monoclinic MoO2 (P21/c)
functional: r²SCAN+rVV10//rev-vdW-DF2
remark: not checked against measurements
ΔG_f(200 °C) from Mo(s) and O₂(g, 1 bar), harmonic approximation: -1.843 eV atom⁻¹
ΔG_f(300 °C) from Mo(s) and O₂(g, 1 bar), harmonic approximation: -1.780 eV atom⁻¹
ΔG_f(400 °C) from Mo(s) and O₂(g, 1 bar), harmonic approximation: -1.717 eV atom⁻¹

W5Si3 (I4/mcm)
functional: optB88-vdW//rev-vdW-DF2
remark: not checked against measurements
temperature-dependent free energy of formation evaluated at 200 °C in the harmonic approximation: -0.079 eV atom⁻¹
temperature-dependent free energy of formation evaluated at 300 °C in the harmonic approximation: -0.081 eV atom⁻¹
temperature-dependent free energy of formation evaluated at 400 °C in the harmonic approximation: -0.084 eV atom⁻¹

orthorhombic ruthenium diboride
functional: r²SCAN+rVV10//rev-vdW-DF2
remark: not checked against measurements; has imaginary modes
temperature-dependent free energy of formation evaluated at 200 °C in the harmonic approximation: -0.326 eV atom⁻¹
temperature-dependent free energy of formation evaluated at 300 °C in the harmonic approximation: -0.327 eV atom⁻¹
temperature-dependent free energy of formation evaluated at 400 °C in the harmonic approximation: -0.329 eV atom⁻¹

tungsten difluoride dioxide (Cmcm, #63)
functional: rev-vdW-DF2
remark: not checked against measurements; has imaginary modes
formation free energy at 200 °C, harmonic approximation, from elemental solid W plus O₂ and F₂ gases at 1 and 1 bar respectively: -2.197 eV atom⁻¹
formation free energy at 300 °C, harmonic approximation, from elemental solid W plus O₂ and F₂ gases at 1 and 1 bar respectively: -2.131 eV atom⁻¹
formation free energy at 400 °C, harmonic approximation, from elemental solid W plus O₂ and F₂ gases at 1 and 1 bar respectively: -2.065 eV atom⁻¹

hafnium diphosphide (Pnma, #62)
functional: RPBE//rev-vdW-DF2
remark: not checked against measurements
free energy of formation from the elements (solid Hf + black phosphorus) at 200 °C, harmonic approximation: -0.891 eV atom⁻¹
free energy of formation from the elements (solid Hf + black phosphorus) at 300 °C, harmonic approximation: -0.886 eV atom⁻¹
free energy of formation from the elements (solid Hf + black phosphorus) at 400 °C, harmonic approximation: -0.882 eV atom⁻¹

Ni₂H (P3̄m1, #164)
functional: RPBE//rev-vdW-DF2
remark: not checked against measurements
ΔG_f(200 °C) from Ni(s) and H₂(g, 1 bar), harmonic approximation: 0.137 eV atom⁻¹
ΔG_f(300 °C) from Ni(s) and H₂(g, 1 bar), harmonic approximation: 0.156 eV atom⁻¹
ΔG_f(400 °C) from Ni(s) and H₂(g, 1 bar), harmonic approximation: 0.176 eV atom⁻¹